## HfO₂ in the tetragonal P42/nmc structure with La replacing 6.25% of the cations, charge-balanced by vacancies on 1.56% of the O sites, coherent with the (111) plane of the polar phase at +2% biaxial strain, in its own most stable orientation, one SQS supercell (Hf₃₀La₂O₆₃)
DFT-LDA results
remark: not checked against measurements; the tetragonal cell is distorted, and is tetragonal only on average
mean optical permittivity: 5.10

## the reaction Mo(NH)Cl* → Mo(NH)* + Cl* on Mo/N-terminated β-Mo2N(001)
harmonic transition-state theory on r2SCAN+rVV10//rev-vdW-DF2 results
remark: the same calculation in rev-vdW-DF2 missed its lab check on barriers; the program warned about an electronic state
log10 of the backward rate constant in s⁻¹ (300 °C, per site at unit coverages): 11.8